Simulation summary

| Formula | Case | Theory | Result |
|---|---|---|---|
| isolated neutral N–Si atom pair | lowest electronic state found, spin-unrestricted | scalar-relativistic r²SCAN | total spin squared ⟨S²⟩ at an interatomic distance of 0.4 Å 0.76; total spin squared ⟨S²⟩ at an interatomic distance of 0.45 Å 0.76; total spin squared ⟨S²⟩ at an interatomic distance of 0.5 Å 0.76; total spin squared ⟨S²⟩ at an interatomic distance of 0.6 Å 0.76; total spin squared ⟨S²⟩ at an interatomic distance of 0.7 Å 0.76; total spin squared ⟨S²⟩ at an interatomic distance of 0.8 Å 0.76 |
| an isolated pair of neutral Na and Zr atoms | lowest electronic state found, spin-unrestricted | scalar-relativistic r²SCAN | total spin squared ⟨S²⟩ at an interatomic distance of 0.2 Å 0.75; total spin squared ⟨S²⟩ at an interatomic distance of 0.25 Å 0.75; total spin squared ⟨S²⟩ at an interatomic distance of 0.3 Å 0.75; total spin squared ⟨S²⟩ at an interatomic distance of 0.35 Å 0.75; total spin squared ⟨S²⟩ at an interatomic distance of 0.4 Å 0.75; total spin squared ⟨S²⟩ at an interatomic distance of 0.45 Å 0.76 |